Calculated properties

Calculations on Pb2MoWO8 (I-4) with PET-MAD-S 1.6 (machine-learned potential) yield an elastic stiffness constant C44 of 22.34 GPa, a ν (Hill average) of 0.356, a longitudinal wave velocity of the polycrystalline aggregate of 3.682 km/s, a transverse sound velocity v_t of the polycrystalline aggregate of 1.739 km/s and a Debye characteristic temperature from elastic data of 236.6 K.